First-principles data

Co4TiGe in P-6m2 was studied in MACE-MPA-0 (machine-learned potential), where its lowest zone-centre optic mode frequency (negative when imaginary) equals -129.4 cm^-1.
Within GGA-PBE, LiAgClBr in P4/mmm (-1.2% biaxial strain in the (100) plane) (remark: doubtful) is found to have a lowest zone-centre optic mode frequency (negative when imaginary) of -131.5 cm^-1.
tetragonal KScO2 in I4_1/amd was studied in GGA-PBEsol, where its lowest zone-centre optic mode frequency (negative when imaginary) equals -313.4 cm^-1, its average high-frequency dielectric constant equals 4.338, its isotropically averaged refractive index n(λ → ∞) equals 2.083 and its birefringence Δn (ne − no) equals 0.066.
Within GGA-PBE, rhombohedral Al4NP2As in R3m is found to have a lowest zone-centre optic mode frequency (negative when imaginary) of 70.69 cm^-1.
Within PET-MAD-S 1.6 (machine-learned potential), tetragonal ThGeTe in I4/mmm is found to have a lowest zone-centre optic mode frequency (negative when imaginary) of 27.70 cm^-1.
Within EAM (force field), tetragonal WPt in P4/mmm (ε_[110] = -1.5%, uniaxial) is found to have a lowest zone-centre optic mode frequency (negative when imaginary) of 74.95 cm^-1.
Within GGA-PBE, HfO2 in Pnma (on the lattice of TiO2) is found to have a lowest zone-centre optic mode frequency (negative when imaginary) of 47.78 cm^-1, an average high-frequency dielectric constant of 3.344 and an isotropically averaged refractive index n(λ → ∞) of 1.829. As measured, unstrained HfO2 (phase not stated) has an electronic permittivity of 4 (refractive index squared) and a refractive index of 2.08 (at 480 nm).
tetragonal LaAsO4 in I4_1/amd (P = 16 GPa) was studied in LDA, where its lowest zone-centre optic mode frequency (negative when imaginary) equals -115.0 cm^-1, its average high-frequency dielectric constant equals 3.773, its isotropically averaged refractive index n(λ → ∞) equals 1.942 and its birefringence Δn (ne − no) equals 0.067.
Within r2SCAN+rVV10, trigonal SnHfS4 in P-3m1 is found to have a lowest zone-centre optic mode frequency (negative when imaginary) of 24.43 cm^-1.
trigonal CdHgSTe in P3m1 (+1% [0001] uniaxial strain, lateral dimensions fixed) was studied in Stillinger-Weber (force field), where its lowest zone-centre optic mode frequency (negative when imaginary) equals 55.58 cm^-1.
tetragonal MnFeNi6 in P4/mmm was studied in MEAM (force field), where its lowest zone-centre optic mode frequency (negative when imaginary) equals 142.6 cm^-1.
Within PET-OMat-S (machine-learned potential), orthorhombic MnFeNi2P2 in Pmn2_1 is found to have a lowest zone-centre optic mode frequency (negative when imaginary) of 102.5 cm^-1.